Simulation summary

fluorinated m-HfO2(001) with 7.6 bridging F/nm², surface Hf atom (bonded to 4 O and 2 F, and to S of the adsorbate; 1.0 Å below the adsorbate-free surface's top heavy atom) beside intact adsorbed H2S, adsorbate coverage of 0.95 per nm² / HSE06 ΔSCF on r²SCAN+rVV10 geometries (remark: its lab check passed, but had no case like this; one of several forms of this termination; the surface is metastable, as it has a lower form; its calibration, in a metal, may not carry over; less sure for a transition metal in a compound) / Hf 4f7/2 binding energy (referenced to the vacuum level of the adsorbate-free surface, calibrated to one measured line) 22.64 eV